Calculations on Ca1 Ga1 Pt2 Sc1 (No. 119) with DFT-r2SCAN yield a bulk modulus K of 104 GPa. Calculations on Ni2 Sn2 Ta1 Y1 (No. 31) with DFT-r2SCAN yield an effective electron mass in the c direction of 0.41 m_0, a conduction-band effective mass along a of 0.69 m_0 and an electron m* (∥ b) of 1.2 m_0. With DFT-r2SCAN, we obtain for BaSrAgIn (Amm2) an In quadrupolar coupling constant C_Q (absolute value) of 164 MHz and a position of the highest-frequency peak in the indium NQR spectrum of 26.2 MHz. With r2SCAN+rVV10, we obtain for Ca1 Nb1 Rb1 S4 (No. 11) an effective mass of electrons of 1.40 m_0.